| formula | space group | system | theory | remark | energy of adsorption per nitrogen atom from 1/2 N2, negative when bound, neglecting zero-point vibrations [eV] |
|---|---|---|---|---|---|
| Mo | Im-3m | free-standing 0.67 nm thick (110) film, 3 atomic layers, with 7.1 N atoms/nm² adsorbed in an ordered layer on the top face | DFT (r2SCAN) | not checked against measurements | -1.73 |